Simulation summary

[rSCAN] Pd₄Au₃Ag₂Sn₃ (P3̄m1): calculated bandgap = 0.0 eV
[HSE06] As2SeS2, sheet: calculated bandgap = 2.9 eV
[HSE06@PBE] SrAl2HfO6 (P4/mmm): calculated bandgap = 3.9 eV
[PBEsol] BeZnS₂ (P3m1), (0001) in-plane biaxial strain of +3%: calculated bandgap = 2.9 eV
[LDA] BaPt₂S₃ (P4₁2₁2): calculated bandgap = 0.8 eV
[WC] SrZn₂As₂ (P3̄m1), keeping the SrMn₂As₂ lattice: calculated bandgap = 0.3 eV
[GW (G0W0 from PBE)] Ga₃AlN₄ (Pm), (001) in-plane biaxial strain of -1.5%: calculated bandgap = 3.8 eV; vs experiment: Al0.25Ga0.75N (alloy): optical gap 4.2 eV (film, nanostructure, 10 K, approximate absorption edge, waveguide layer in GaN quantum dot heterostructure, photoluminescence excitation)
[PBEsol] TaSnSe₄, 2D form, uniaxial strain of -3% parallel to the shortest primitive vector: calculated bandgap = 0.0 eV
[PBE] NaCl-type strontium selenide: calculated bandgap = 2.2 eV; vs experiment: band gap 3.81 eV (NaCl type, single crystal, 2 K, indirect, X conduction band to Γ valence band)
[SCAN] antiperovskite Sc3InB (Pm-3m): calculated bandgap = 0.0 eV
[HSE06@PBE] Cd₃HgTe₄ (P3m1): calculated bandgap = 0.9 eV; vs experiment: Cd0.75Hg0.25Te (alloy, F-43m): optical gap 1.15 eV (film, electrodeposited as x = 0.72, annealed at 300 C with Hg loss, optical absorption)
[r2SCAN] Sr₂RuBiO₆ (Fm3̄m) (remark: not the ground state): calculated bandgap = 0.3 eV
[WC] TiTaCu2 (Pmmm): calculated bandgap = 0.0 eV
[revTPSS] 2H-SiGe: calculated bandgap = 0.4 eV; vs experiment: Si0.5Ge0.5 (alloy, amorphous): optical gap 1.43 eV (film, hydrogenated a-Si,Ge:H, about 50 at.% Ge, magnetron sputtered, Tauc plot)
[HSE06] RbMg₂AsSe (I4̄m2), (001) in-plane biaxial strain of -1%: calculated bandgap = 1.4 eV
[PBE+D3(BJ)] WSeTe (P3m1), external pressure of 2 GPa: calculated bandgap = 0.0 eV